| Compound | Space group | Method | Result |
|---|---|---|---|
| C8H10O8 | P21/c | r²SCAN+rVV10 | formation energy -0.75 eV/atom |
| NiSnF6 | C2/m | HSE06 | sizes of the largest moments within atomic spheres (Ni) 1.77 μB |
| Cd3BeS4 | I-42m | HSE06 | calculated least direct gap 2.70 eV; calculated band gap with spin-orbit coupling 2.68 eV |
| ordered ZnSnAs0.5P1.5 | C2 | r²SCAN | electrons per atom (filled shells, Zn 3d) 10; band centre from the valence band top (filled shells, Zn 3d) -6.92 eV; electrons per atom (filled shells, Sn 5s) 1.3; band centre from the valence band top (filled shells, Sn 5s) -8.33 eV; electrons per atom (filled shells, Sn 5p) 2.2; electrons per atom (filled shells, As 4s) 1.7 |
| ordered Cs0.5Rb0.5TlBr2 | P2/m | r²SCAN+rVV10 | field gradient Vzz (Cs) -2.10 ×10²¹ V/m²; field gradient's asymmetry (Cs) 0.76; quadrupole coupling size (Cs) 0.174 MHz; highest NQR line (Cs) 0.035 MHz; field gradient Vzz (Rb) -1.22 ×10²¹ V/m²; field gradient's asymmetry (Rb) 0.51 |
| ordered Mg0.5Zn0.5Te | Pmn21 | r²SCAN+rVV10 | quadrupole coupling size (Zn) 0.930 MHz; highest NQR line (Zn) 0.258 MHz |
| ordered ZrI1.5Cl1.5 | P-62m | r²SCAN with spin–orbit coupling | valence spin splitting 3 meV; conduction spin splitting 6 meV |
| MgAl6O10 | Cm | r²SCAN | hole mass (along a) 5.0 m_e; hole mass (along b) 5.7 m_e |